Al2Fe5SiB2 (space group Pm) by r2SCAN → worst-axis ρ0λ 63.0 ×10⁻¹⁶ Ω m², transport spin polarization -2 %
HfSc3Si8 (space group Pmm2) by r2SCAN → worst-axis ρ0λ 42.2 ×10⁻¹⁶ Ω m²
ZnRhNi3 (space group P2_1/m) by r2SCAN → worst-axis ρ0λ 12.2 ×10⁻¹⁶ Ω m², transport spin polarization 53 %
NbZr2S6 (space group C2/m) by r²SCAN+rVV10 → worst-axis ρ0λ 257 ×10⁻¹⁶ Ω m²